r2SCAN+U run on Cu₂CoCl₄ (I4̄2m) finished: formation energy relative to the convex hull = 33 meV/atom, crystal density = 3.61 g/cm3